A C atom (in C3H9Si; bonded to 3 H and Si; one of 3 alike) of the adsorbed product of the step N-H* + SiMe3(NMe2) → N-SiMe3* + HNMe2 on NH2-functionalized α-cristobalite SiO2(101) (4.9 groups/nm²) (coverage 0.61 per nm²) was studied in r²SCAN+rVV10 (remark: one of several forms of this termination; the surface is metastable, as it has a lower form; the product may have lower forms), where its bond length C-H equals 1.09 Å, its bond length C-Si equals 1.87 Å and its height above the adsorbate-free surface's top heavy atom equals 1.7 Å.